DFT results

## Mg3SeTe2 (P3m1)
PET-OMAD-S (machine-learned potential) results
remark: without LO-TO splitting
top zone-centre optical mode: 295 cm⁻¹

## 1T-PtSe2
PBE+D3(BJ) results
remark: without LO-TO splitting
top zone-centre optical mode: 216 cm⁻¹

## TiWCN (R3m)
PBEsol results
remark: without LO-TO splitting
top zone-centre optical mode: 714 cm⁻¹

## Mo3Fe3Sn2 (Amm2)
MACE-MPA-0 (machine-learned potential) results
remark: without LO-TO splitting
top zone-centre optical mode: 187 cm⁻¹